* Al substituting for Si at the coincidence interface of C54 TiSi2(001) with N-terminated wurtzite AlN(000-1), substituting on the most compressed Si site, one solute atom per 0.79 nm², matched at 4:9 surface cells, rotated by 0.1°, AlN strained by 2.5% and 1.9%, with a the shortest axis and c the longest: r²SCAN (remark: not checked against measurements; an idealized interface, with no sites tried inside the AlN) bulk-to-segregation-site energy difference for the solute, substitutional in bulk TiSi₂ as reference (negative = exothermic segregation) 0.20 eV
* Mn substituting for Ti at the coincidence interface of C54 TiSi2(001) with Si-terminated 3C-SiC(111), substituting on the most open Ti site, one solute atom per 0.59 nm², matched at 3:7 surface cells, rotated by 10.7°, SiC strained by 1.6% and 1%, with a the shortest axis and c the longest: r²SCAN (remark: not checked against measurements; an idealized interface, with no sites tried inside the SiC) bulk-to-segregation-site energy difference for the solute, substitutional in bulk TiSi₂ as reference (negative = exothermic segregation) 0.40 eV